First-principles data

When Ni at the symmetric tilt GB in hcp Ru with boundary plane (10-12) and tilt axis [1-210] (solute in place of Ru, solute density per area 1.46 nm⁻²) is calculated with r2SCAN, the shortest Ni-Ru contact is 2.50 Å, the QTAIM (Bader) atomic charge of the Ni solute is -0.02 e and the segregation-induced normal expansion of the grain boundary, relative to the undecorated boundary is -0.05 Å.